Calculated properties

* monoclinic Sn₂Au₂Sr (C2/m), Au-197 Mossbauer data: DFT (r2SCAN) Au Mössbauer ΔEQ 0.95 mm/s, gold electric field gradient (Vzz) 7.75 ×10²¹ V/m², electric field gradient asymmetry η at the gold nucleus 0.99
* FeSi4P4 (P1): DFT (r2SCAN) 1D u_rms(Fe) at 298 K 0.054 Å, 1D u_rms(Si) at 298 K 0.067 Å, 1D u_rms(P) at 298 K 0.064 Å
* Y2Fe2Si2B (C2/m): r2SCAN+SOC orbital contribution to the Fe magnetic moment with spins oriented along [0.89 0 1] 0.041 μB, orbital contribution to the Fe magnetic moment with spins oriented along [−0.12 0 1] 0.028 μB
* cubic NpCeBa₂O₆ (Fm-3m): DFT (r2SCAN) V/N 17.5 Å^3/atom
* RhPtAuIn (Pmmm), 197Au Mössbauer spectrum: DFT (r2SCAN) Au Mössbauer ΔEQ -1.06 mm/s, gold electric field gradient (Vzz) -10.0 ×10²¹ V/m², electric field gradient asymmetry η at the gold nucleus 0.06
* LuAlB4 (Pbam): DFT (r2SCAN) visible light transmission (VLT) through a 10 nm film 36 %
* tetragonal FeRaAsO (P4/nmm): DFT (r2SCAN) partial DOS of Ra 6d states at EF per eV and Ra atom 0.10, partial DOS of Fe 3d states at EF per eV and Fe atom 0.69, partial DOS of As 4s states at EF per eV and As atom 0.014, partial DOS of As 4p states at EF per eV and As atom 0.084, partial DOS of O 2p states at EF per eV and O atom 1.67
* Cd4ZnS5 (R3m), holes: HSE06+SOC (S²σ/τ)_max at T = 300 K subject to abs(S) ≥ 100 μV/K 8.0 ×10¹⁰ W/(m K² s)
* Ba2Ga6O11 (Pnnm), interstitial H, in the growth that favours it most: r2SCAN with HSE06 band edges formation energy (EF = Eg/2) 0.68 eV
* NiPt5 (C2/m): r2SCAN+SOC magnetocrystalline anisotropy constant 0.62 MJ/m³, magnetic anisotropy energy (MAE) 0.34 meV per magnetic atom, μ₀H_K 4.2 T, magnetic hardness parameter 2.40, theoretical maximum energy product 27 kJ/m³
* orthorhombic Ga₂PtBa (Cmcm): DFT (r2SCAN) platinum electric field gradient (Vzz) 17.7 ×10²¹ V/m², electric field gradient asymmetry η at the platinum nucleus 0.24
* Sr-åkermanite (MgSr₂Si₂O₇) (P-42₁m): DFT (r2SCAN) Kurtz–Perry effective second-harmonic generation coefficient dKP 0.01 pm/V, largest second-harmonic generation d coefficient for all-parallel polarisations 0.02 pm/V, Miller δ 0.002 pm/V
* monoclinic BiLaO₂Se (P2₁/m): DFT (r2SCAN) m* (hole polaron) 3.2 m_0
* rhombohedral Sc₄Ba₃O₉ (R-3m), La-on-Ba substitution, site 6c at 0 0 0.42, in the growth that favours it most: r2SCAN with HSE06 band edges formation energy (EF = Eg/2) -0.62 eV
* MgIr4Zn2Sn (P4/mmm): DFT (r2SCAN) iridium electric field gradient (Vzz) 2.83 ×10²¹ V/m², electric field gradient asymmetry η at the iridium nucleus 0.39
* monoclinic AuIr₂Ca₈ (Cm): DFT (r2SCAN) iridium electric field gradient (Vzz) -10.5 ×10²¹ V/m², electric field gradient asymmetry η at the iridium nucleus 0.12, absolute value of eQV_zz/h at the iridium nucleus 207 MHz, highest-frequency Ir NQR line 104 MHz, gold electric field gradient (Vzz) 10.4 ×10²¹ V/m², electric field gradient asymmetry η at the gold nucleus 0.98
* orthorhombic In₂AuYb (Cmcm): DFT (r2SCAN) gold electric field gradient (Vzz) 6.68 ×10²¹ V/m², electric field gradient asymmetry η at the gold nucleus 0.35, absolute value of eQV_zz/h at the gold nucleus 88.3 MHz, highest-frequency Au NQR line 45.0 MHz
* triclinic Bi₇O₂₀P₄ (P-1): DFT (r2SCAN) computed minimum vertical gap between the valence and conduction bands 0.76 eV, computed SOC-corrected band gap 0.44 eV
* BaRh2Sn (Pmmn): DFT (r2SCAN) E above hull 41 meV per atom
* LaVO3 (P21/c): r2SCAN+U shear modulus G 86.7 GPa, Young modulus 224 GPa, ν 0.29, bulk modulus 176 GPa, universal elastic anisotropy (AU) 0.20, Pugh's ductility index (B/G) 2.05
* monoclinic PtCuCaO₄ (C2/c): DFT (r2SCAN) magnetization M 0.00 μB/atom
* monoclinic Ta₃ZrMg₂N₆ (C2/m): DFT (r2SCAN) visible light transmission (VLT) through a 10 nm film 36 %
* Ca4IrSb (C2/c), 121Sb Mössbauer spectrum: DFT (r2SCAN) isomer shift at Sb nuclei (InSb standard) 1.11 mm/s, electric quadrupole interaction parameter eQV_zz for antimony -3.94 mm/s, antimony electric field gradient (Vzz) 8.98 ×10²¹ V/m², electric field gradient asymmetry η at the antimony nucleus 0.01
* NdSF(001)/Cu₃VSe₄(100) junction: r2SCAN+rVV10 separation work 0.69 J/m2, interface dipole -0.20 eV
* CuPd(110)/LaInO₃(010) interface: r2SCAN+rVV10 with HSE06 band edges n-type Schottky barrier 2.40 eV
* non-crystalline Ge–Sb–Te (37 at.% Ge, 14 at.% Sb and 49 at.% Te): r2SCAN with HSE06's shift (remark: a learned potential made the glass; this method failed a lab check: Tauc gap, between like materials) computed optical band gap Eg from the Tauc plot 0.464 eV
* PbDyAgCl6 (P-31c): hybrid DFT (HSE06) (remark: 4f levels left out) computed SOC-corrected band gap 3.63 eV, computed spin-orbit-corrected direct band-gap energy 3.65 eV
* monoclinic La₂N₂S (C2/c): GW (G0W0@r2SCAN) computed minimum vertical gap between the valence and conduction bands 1.38 eV, computed SOC-corrected band gap 1.32 eV, computed spin-orbit-corrected direct band-gap energy 1.38 eV
* cubic Cu₃Li₄RbCl₁₂ (Im-3): DFT (r2SCAN) Weiss temperature θW 8.1 K
* rhombohedral SnIr₃Ca₂ (R-3m): DFT (r2SCAN) iridium electric field gradient (Vzz) -22.4 ×10²¹ V/m², electric field gradient asymmetry η at the iridium nucleus 0.18
* hexagonal Al₂AuCuO₄ (P-6m2): r2SCAN+SOC (remark: The undoped crystal's own electrons and holes change the coefficient by 10 μV/K or more up to 10¹⁸ per cm³ at 900 K, and the second set's often at heavier doping and lower temperature too. Those values hang on the gap, and on giving electrons and holes the same relaxation time. r2SCAN usually makes a gap too narrow. HSE06 gives these bands a gap of 2.11 eV) ratio of electrical conductivity to relaxation time at 600 K without doping 3.7e-05 ×10¹⁸ per Ω m s
* cubic AlCuNiCo (F-43m): r2SCAN+SOC magnetocrystalline anisotropy constant 0.057 MJ/m³, magnetic anisotropy energy (MAE) 0.016 meV per magnetic atom